Simulation summary

r²SCAN run on tetragonal Ra2Mn3Sb2O2 (I4/mmm, #139) finished: heat of formation = -1.40 eV per atom
r²SCAN run on orthorhombic silver tellurate (Pbam, #55) finished: heat of formation = -0.64 eV per atom